DFT results

Q: What does PBE0@PBE give for MgAl4GeN6 (Cm) (at the lattice parameters of MgAl4ZrN6)?
A: The calculated bandgap is 4.60 eV.

Q: What does PBE+D3 give for BiAsS2 (P3m1) (at the lattice parameters of BiAsSe2)?
A: The calculated bandgap is 0.00 eV.